clean rutile TiO2(110) surface, surface Ti atom (bonded to 5 O, and to O of the adsorbate; 1.3 Å below the adsorbate-free surface's top heavy atom; one of 2 alike) beside reacted HCOOH (split into CHO2 (on Ti) and H (on O)), surface coverage 0.87 nm⁻² | r2SCAN ΔSCF on r2SCAN+rVV10 geometries (remark: other products may be lower; less sure for a transition metal in a compound) | initial-state term of ΔEB(Ti 2p3/2) relative to the substrate line: 0.19 eV
adsorbate-free β-Ga2O3(010), Ti atom (in Cl3Ti; bonded to 3 Cl, and to 2 O of the surface) of the adsorbed product of the step TiCl4 → TiCl3* + Cl*, surface coverage 0.73 nm⁻² | r2SCAN ΔSCF on r2SCAN+rVV10 geometries (remark: not checked against measurements; the surface is metastable, as it has a lower form; the product may have lower forms; less sure for a transition metal in a compound) | initial-state contribution to the Ti 2p3/2 core-level shift relative to Ti bonded to 4 Cl in gas-phase TiCl4: 0.18 eV
hydroxyl-covered (0001) face of alpha-Al2O3 bearing 15.3 bridged OH groups per square nanometre, Ti atom (bonded to 4 O, and to O of the surface) of intact adsorbed Ti(OMe)4, surface coverage 0.73 nm⁻² | r2SCAN ΔSCF on r2SCAN+rVV10 geometries (remark: not checked against measurements; less sure for a transition metal in a compound) | initial-state part of the Ti 2p3/2 shift (relative to Ti bonded to 4 O in gaseous Ti(OMe)4): 0.55 eV